Computed values

Compound	Space group	Method	net spin moment [Bohr magnetons per atom]
Ag3SeF	#146	DFT (r2SCAN)	0.00